Computed values

Q: What does PBEsol + Boltzmann transport with a constant mean free path give for Lu$_3$Cu$_4$Si$_4$ (Immm) (r2SCAN-relaxed structure, a < b < c) (remark: the same calculation in r2SCAN missed its lab check; so anisotropic that a polycrystal's value can lie far from the mean)?
A: The effective carrier density derived from the magnitude of the averaged Hall coefficient at 295 K is 0.757 ×10²² cm⁻³ and the μ$_{Hall}$/ℓ (T = 295 K, MFP ℓ in nm) is 3.03 cm² V⁻¹ s⁻¹.

Task: estimate the RPBE on r2SCAN+rVV10 geometries result for a shorted capacitor of polar (Pca21) Hf0.5Zr0.5O2 (001) between Ti-ended TiN(111) electrodes (8 cation planes thick, ordered alloy, rock-salt TiN strained to fit the film, abrupt single-domain model, polarization counted from cubic fluorite, with 1 O added for each outermost cation at its top interface, polarized toward the top interface) (remark: the same calculation in HSE06 missed its lab check; a band edge is near the Fermi level in r2SCAN+rVV10, so carriers may spill into the film).
Answer: Schottky barrier for electrons Φ$_{Bn}$ (P away from the contact) 0.76 eV, electron barrier height for polarization directed toward the interface 0.25 eV, E$_F$ − E$_V$ at the interface that the polarisation points away from 3.40 eV and hole Schottky barrier height with polarization pointing toward the interface 3.91 eV

Task: estimate the TASK result for defect complex V_O + 2 H near the heterointerface of an amorphous HfO$_2$ film on amorphous SiO$_2$ (within non-crystalline HfO$_2$, 0.3 Å from interface no. 1) (remark: one site in one model; a metastable level in HSE06; the passivant doesn't stay bonded at the defect; a nearby site is lower; a lower state of another sort isn't counted; an unsure charge correction; the same calculation in HSE06 missed its lab check).
Answer: (+4/+3) charge transition level above the VBM of amorphous HfO$_2$ 3.88 eV

Q: What does transition-state theory on optB88-vdW//r2SCAN+rVV10 give for a full inhibitor layer of pyridine (bound by pyridine → pyridine*) on hydroxylated ($\bar{1}$11) surface of monoclinic ZrO$_2$, with 4.5 bridging OH groups per nm² (lateral cell area 1.33 nm², 3.8 molecules per square nanometre) (remark: r2SCAN+rVV10 missed its lab check on layers' densities and losses; this layer may not form)?
A: The log10 of the molecular desorption rate constant in s⁻¹ at 150 °C is 5.0, the log10 of the molecular desorption rate constant in s⁻¹ at 250 °C is 7.3, the log10 of the molecular desorption rate constant in s⁻¹ at 350 °C is 8.8 and the log10 of the molecular desorption rate constant in s⁻¹ at 450 °C is 9.9.

Task: estimate the HSE06 ΔSCF on r2SCAN+rVV10 geometries result for a surface O atom (bonded to Si, and to C of the adsorbate; 2.1 Å below the adsorbate-free surface's top heavy atom) beside reacted acetone (inserted into a surface Si-O bond) on amorphous SiO2 with 4.1 OH per nm² (coverage 0.69 per nm²) (remark: its lab check passed, but had no case like this; one small patch, and a learned potential made the glass; the surface is metastable, as it has a lower form; other products may be lower).
Answer: O 1s binding energy (referenced to the vacuum level of the adsorbate-free surface, calibrated to one measured line) 538.10 eV and O 1s core-level shift with respect to the substrate line -0.07 eV

Q: What does LAK on r2SCAN geometries give for an O atom (bonded to 2 Ga and 2 Zn; 2.80 Å from the defect) at an O vacancy (charge +2; the missing O was bonded to 2 Ga and 1 Zn; nearest metals Ga at 2.3 Å, Zn at 2.4 Å, Ga at 2.4 Å, Ga at 3.1 Å and In at 3.5 Å) in InGaZnO$_4$ in the amorphous phase (remark: such values missed their lab check; a learned potential made the glass)?
A: The nuclear quadrupole coupling constant C_Q of ¹⁷O is 3.94 MHz.

Task: estimate the HSE06 on r2SCAN+rVV10 geometries result for polar orthorhombic (Pca21) Hf$_{0.5}$Zr$_{0.5}$O$_2$ with La on 6.25% of the cation sites and compensating vacancies on 1.56% of the O sites (lattice-matched to the polar phase's (111) plane under +1% biaxial strain, own minimum-energy orientation, cation disorder from a single Hf$_{15}$Zr$_{15}$La$_2$O$_{63}$ SQS) (remark: not checked against measurements).
Answer: calculated energy gap (counting any defect levels) 5.01 eV

Task: estimate the r2SCAN+rVV10//rev-vdW-DF2 result for Al(CH$_3$)$_3$I adsorbed on the Mo(321) surface (remark: the same calculation in rev-vdW-DF2 missed its lab check; some starts fell apart, so it may be short-lived).
Answer: formation energy (reference phases: Al(s), CH$_4$(g), HI(g), H$_2$(g)) -1.91 eV

Q: What does DFT (r2SCAN) give for O-deficient, Ga-doped monoclinic ZrO$_2$ (P21/c), 6.25% of cation sites holding Ga and 1.56% of O sites empty for charge neutrality (lattice-matched to the polar phase's (001) plane under -2% biaxial strain, own minimum-energy orientation, cation disorder from a single Zr$_{30}$Ga$_2$O$_{63}$ SQS) (remark: not checked against measurements)?
A: The min(a$_{pc}$, b$_{pc}$, c$_{pc}$) is 4.960 Å, the intermediate pseudo-cubic cell parameter is 5.175 Å and the pseudocubic long-axis length is 5.396 Å.

Q: What does DFT (r2SCAN) give for AlN with 16.7% cation-site In doping in the layered-hexagonal (h-BN-type) phase, layers held planar (ε$_{xx}$ = ε$_{yy}$ = -2% referred to the wurtzite phase's (0001) plane, one SQS realization, Al$_{40}$In$_8$N$_{48}$) (remark: not checked against measurements)?
A: The unit-cell parameter a is 3.113 Å and the c-axis lattice constant is 5.079 Å.

Task: estimate the r2SCAN+rVV10 result for MoOCl$_4$ on an initially clean (010) face of NiSi, orthorhombic Pnma cell, shortest axis b (0.89 intact molecules per nm²) (remark: not checked against measurements; the thin slab distorts; the surface is metastable, as it has a lower form; at best metastable, as a reacted form is lower in r2SCAN+rVV10).
Answer: electronic adsorption energy ΔE$_{ads}$, exothermic negative -4.34 eV

Task: estimate the r2SCAN+rVV10 result for Hf$_{0.5}$Zr$_{0.5}$O$_2$ in the centrosymmetric orthorhombic Pbcn structure with gadolinium substituting for 3.12% of the cations and fluorine for 1.56% of the anions (stress-free, Zr$_{16}$Hf$_{15}$GdO$_{63}$F SQS supercell, one configuration).
Answer: cell volume per cation 36.73 Å^3

Q: What does harmonic transition-state theory on RPBE//rev-vdW-DF2 give for the reaction AlCpI2* → AlI2* + (Cp)* on Al-terminated θ-CuAl2(001)?
A: The log10 of the reverse rate coefficient in s⁻¹ per surface site at 300 °C, for unit coverages of the reacting species is 5.1 and the log10 of the reaction probability per gas-surface collision at 300 °C is -3.7.

Task: estimate the HSE06 (partly with r2SCAN force constants) + T-matrix and Boltzmann transport result for Rh at the C position (Rh$_\text{C}$) in beta-SiC (charge +1, defect conc. 1E20 cm-3, w/o free-carrier scattering) (remark: the same calculation in r2SCAN missed its lab check on dopants that give free carriers; the defect's scattering is probably a little low; from a small supercell, whose images affect the defect strongly).
Answer: average phonon-defect scattering rate at 2 THz 4.0 ns⁻¹, average phonon-defect scattering rate at 3 THz 370 ns⁻¹, average phonon-defect scattering rate at 4 THz 18 ns⁻¹, average phonon-defect scattering rate at 6 THz 32 ns⁻¹, average phonon-defect scattering rate at 8 THz 100 ns⁻¹ and average phonon-defect scattering rate at 12 THz 110 ns⁻¹

Q: What does ωB97M-V//ωB97X-D3(BJ) give for the gas-phase reaction Hf(CH3O)3Cp + Si(NH2)4 → Hf(NHSi(NH2)3)(CH3O)2Cp + CH3OH (second reactant: a molecular model of an amino group; surface modeled: silicon nitride) (remark: another of the model's groups binds in the highest saddle, which may lie too low)?
A: The Eckart transmission coefficient for the highest-energy transition state at 100 °C is 1, the Eckart transmission coefficient for the highest-energy transition state at 200 °C is 1, the Eckart transmission coefficient for the highest-energy transition state at 300 °C is 1 and the Eckart transmission coefficient for the highest-energy transition state at 400 °C is 1.

Task: estimate the optB88-vdW//r2SCAN+rVV10 result for the reaction Ru(PhEt)(Et-chd) → Ru(PhEt)* + Et-chd* (Ru(PhEt)(Et-chd) = (1-ethyl-1,4-cyclohexadiene)(ethylbenzene)ruthenium) at a full inhibitor layer of trimethoxy(propyl)silane (bound by Si(nPr)(OMe)3 → SiC6H15O3* + ½ H2; 1.9 per nm²), less one molecule per cell, on clean Ru(0001) (simulation cell cross-section 1.57 nm²) (remark: not checked against measurements).
Answer: energy of the adsorbed products relative to the separated reactants -2.78 eV

Task: estimate the LAK on r2SCAN geometries result for a Ga atom (bonded to 4 O; 3.27 Å from the defect) at interstitial H (charge +1; as a hydroxyl; nearest metals Zn at 2.3 Å, Ga at 2.4 Å, Ga at 2.8 Å, Zn at 3.0 Å and Zn at 3.1 Å) in amorphous gallium-zinc oxide (1:2 Ga:Zn) (remark: such values missed their lab check; a learned potential made the glass; includes a lasting rearrangement of the glass).
Answer: ⁷¹Ga quadrupole coupling C_Q (eQV_zz/h) -20.4 MHz

Q: What does DFT-PBEsol give for Li$_4$Sr$_3$Sb$_4$ (Immm) (r2SCAN-relaxed structure, a < b < c) (remark: without dispersion, so weakly bound layers or chains may lie too far apart)?
A: The Fermi velocity averaged over the Fermi surface is 3.93 ×10⁵ m/s.

Task: estimate the scalar-relativistic CCSD(T) result for an isolated pair of neutral Fe and La atoms (lowest electronic state found, head-on collision, by centre-of-mass energy) (remark: not checked against measurements).
Answer: r$_{min}$(E = 30 eV) 1.287 Å, r$_{min}$(E = 100 eV) 1.060 Å, r$_{min}$(E = 300 eV) 0.852 Å and r$_{min}$(E = 1000 eV) 0.624 Å

Task: estimate the DFT (r2SCAN) result for Ca at the Si position (Ca$_\text{Si}$) in Si$_2$ON$_2$ (Cmc2$_1$) (remark: this charge state isn't settled).
Answer: nearest-neighbor Ca-O distance (charge state +4) 2.28 Å, distance of the Ca atom from the lattice site, charge +4 2.91 Å, nearest-neighbor Ca-O distance (charge state +2) 2.10 Å, distance of the Ca atom from the lattice site, charge +2 3.03 Å, nearest-neighbor Ca-O distance (charge state -1) 2.06 Å and distance of the Ca atom from the lattice site, charge -1 1.00 Å

Task: estimate the B2GP-PLYP-D3(BJ)//ωB97X-D3(BJ) result for SiF$_2$(NH$_2$)$_2$ → SiF$_2$(NH$_2$) + NH$_2$ (gas phase) (remark: not checked against measurements).
Answer: dissociation energy at 0 K 4.98 eV

Task: estimate the B3LYP-D4/C-PCM result for the second intermediate in the aqueous cleavage of the Si-N bond of Si(NH2)2F-NHSiH3 (a cluster model of silicon nitride) by acid hydrolysis with H3O⁺ (6 further explicit waters, etchant at 1 mol/L, associative path; at this point: adduct).
Answer: Si–N distance to the leaving group 1.728 Å, new Si–O bond length 1.690 Å and angle of the new bond relative to the bond to the leaving group 119 degrees

Task: estimate the r2SCAN+rVV10 result for the etch step (*N)2(*NH)SiF + HF(g) → (*N)(*NH)SiF2 + *NH (HF breaking the Si-N back bond (to *N)) on (0001) surface of β-Si$_3$N$_4$ terminated by OH (6.0 nm⁻²) and NH (6.0 nm⁻²) (supercell cross-section 1.50 nm²) (remark: this method missed its lab check on barriers; the saddle may be that of another motion; the surface is metastable, as it has a lower form).
Answer: reaction barrier measured from the adsorbed initial state 1.19 eV, E(TS) − E(separated reactants) 0.65 eV and backward activation energy E$_a$,b 0.56 eV

Q: What does r2SCAN+rVV10 give for monoclinic (P21/c) HfO2 with Ca on 9.38% of the cation sites and compensating vacancies on 4.69% of the O sites (stress-free, one quasi-random Hf29Ca3O61 cell)?
A: The average low-frequency dielectric constant at constant strain is 16.5, the minimum principal value of the static relative permittivity tensor at fixed strain is 14.6, the intermediate principal static dielectric constant at constant strain is 17.0 and the largest eigenvalue of the static dielectric tensor at fixed strain is 17.9.

Q: What does harmonic transition-state theory on optB88-vdW//rev-vdW-DF2 give for Cp–SiCl bond cleavage in adsorbed cyclo[CH(SiCl)CHCHCHCH] on Si-terminated tetragonal MoSi$_2$(112) (both fragments adsorbed) (remark: the same calculation in rev-vdW-DF2 missed its lab check on barriers; the surface itself rearranges)?
A: The log10 k$_f$(200 °C) in s⁻¹ is 5.0, the log10 k$_f$(300 °C) in s⁻¹ is 6.6 and the log10 k$_f$(400 °C) in s⁻¹ is 7.7.

Task: estimate the DFT-PBEsol result for Cu migration by the vacancy mechanism in wurtzite ZnO (P63mc) (path: the lowest for long-range travel within one plane, on Zn's site, paired with a vacancy of Zn, charge -2) (remark: a rival form or path lies close; the supercell may bias an open shell's anisotropy; not checked against measurements).
Answer: biaxial strain sensitivity of the activation energy for migration, (001) plane, tension positive 82 meV/%, lower limit over orientations of the slope of hopping barrier versus tensile strain, uniaxial loading along [100] -24 meV/% and largest (most positive) strain coefficient of the migration energy among orientations, under uniaxial tension along [100] 89 meV/%

Q: What does DFT (r2SCAN) give for Y on Al's site in zinc-blende AlP (F-43m) (neutral)?
A: The nearest-neighbor Y–P distance (4 P atoms) is 2.65 Å and the harmonic yttrium–phosphorus stretch constant for the 4 closest phosphorus atoms is 7.5 eV/Å².

Q: What does transition-state theory on optB88-vdW//r2SCAN+rVV10 give for the reaction O-H* + SiH3Cl → O-SiH3* + HCl on OH-terminated amorphous Al$_2$O$_3$ (7.2 OH nm⁻²) (in-plane cell area 1.11 nm², pressure of the gas 10 Pa) (remark: r2SCAN+rVV10 missed its lab check on sticking probabilities; a higher saddle may lie on the way; one patch of a glass that a learned potential made; other bonds change too; the saddle may be that of another motion; the slab has a lower form)?
A: The decadic logarithm of the reverse reaction rate constant, k in s⁻¹, at 250 °C is 5.7 and the base-10 logarithm of the reactive sticking coefficient, 250 °C is -2.9.

Q: What does PBEsol on r2SCAN+rVV10 geometries give for Ca-doped SrTiO$_3$ perovskite (4 Ca replacing Sr per 8 f.u.) (one quasi-random cell, (001) film clamped to the lattice of LaNiO3, space group Pm, pseudocubic axes a ≤ b) (remark: this method missed its lab check; for one orientation of the dopants)?
A: The a-axis high-frequency permittivity ε$_∞$ is 6.16, the b-axis optical permittivity is 6.20 and the high-frequency dielectric constant along c is 5.67.

Task: estimate the r2SCAN+rVV10 on rescaled r2SCAN geometries result for interstitial S in Pd (Fm-3m) (under 1 bar of S2, if no compound forms) (remark: not checked against measurements; run without spin, though r2SCAN would give the crystal moments; beyond the dilute limit, so only a formal value).
Answer: log10 of the sulfur solubility (atoms per host atom) at 100 °C 2.1 and log10 of the sulfur solubility (atoms per host atom) at 400 °C -1.2

Task: estimate the DFT (r2SCAN) result for interstitial Be (Be$_\text{i}$) in bixbyite In$_2$O$_3$ (at the energy minimum of the migration path) (remark: a rival form or path lies close; not checked against measurements).
Answer: minimum principal component of the elastic dipole tensor, charge state +2, Fermi level at the valence band maximum (positive for expansion) 10.6 eV, elastic dipole tensor, middle principal component, q = +2, E$_F$ at VBM, positive if the defect expands the lattice 11.1 eV and P$_{max}$(q = +2, E$_F$ = E$_{VBM}$), largest eigenvalue of the elastic dipole tensor (positive = expansion) 15.1 eV

Task: estimate the r2SCAN-D4//ωB97X-D3(BJ) result for gaseous VBr (name: vanadium monobromide) (remark: not checked against measurements; an electronic state is unsure).
Answer: adiabatic ionization potential 7.41 eV